Computed values

Compound  Space group  Theory  Result
Mg2Hg2SSe3  R3m  EV93  calculated direct gap E_g,dir 0.570 eV
RuAlO3  R-3  HSE06  magnetic moment per atom 0.2 μ_B/atom